According to r2SCAN, BaRuBe12 (Fm-3c) has a formation energy per atom of 0.13 eV/atom.
According to r2SCAN+rVV10, FeCN₃H₆S₂ (P1̄) has a theoretical energy gap of 1.51 eV.
According to r2SCAN+rVV10, Nb2VSe9 (P21/m) has a formation energy per atom of -0.74 eV/atom.
According to PET-MAD, harmonic, on a structure that the potential relaxed and DFT didn't, LaSc₂N₃ (Immm) has a MLIP-predicted lowest ω_opt(Γ) (< 0 if imaginary) of -188 cm⁻¹, a maximum phonon frequency at Γ from a machine-learned interatomic potential (no NAC) of 598 cm⁻¹, a lowest cell-doubling zone-boundary phonon frequency (MLIP, imaginary modes shown as negative) of -180 cm⁻¹, a most negative phonon frequency (MLIP, 0 if no imaginary modes) of -188 cm⁻¹ and a highest phonon wavenumber calculated with a machine-learning force field of 676 cm⁻¹.
At the r2SCAN+rVV10 level, Fr5InTe4 (C2) shows a V/N of 51.4 Å³ per atom.
According to r2SCAN+rVV10, ScTaO₃S (P4/nmm) has a magnetization M of 0.00 Bohr magnetons per atom.
At the DFT (HSE06) level, Cu2Cd3O5 (Immm) shows a HSE06 band gap before the G0W0 quasiparticle correction of 1.49 eV.
At the r2SCAN+rVV10 level, ZnBeSe₂ (Pca2₁) shows a V/N of 19.6 Å³ per atom.